Calculated properties

Formula  Case  Method  Remark  Activation barrier (from the adsorbed state) [eV]  Transition-state energy (relative to the separated reactants) [eV]  Reverse barrier (from the adsorbed products) [eV]
a-SiO2 with F at an areal density of 4.1 × 10¹⁴ cm⁻²  etch step (*O)SiF3 + HF(g) → *OH + SiF4(g) (HF breaking the last Si-O back bond; once the site has reacted with 2 HF), Si site, reactant r(Si-F) = 1.56, 1.57, 1.57 Å and r(Si-O) = 1.60 Å, rupture of the 1.60 Å bond, A_cell = 1.45 nm²  HSE06-D3(BJ)//r2SCAN+rVV10 with a ωB97M-V cluster correction  r2SCAN+rVV10 missed its lab check on barriers; one patch of a glass that a learned potential made; one site of one small amorphous model; the surface is metastable, as it has a lower form  1.16  0.82  1.18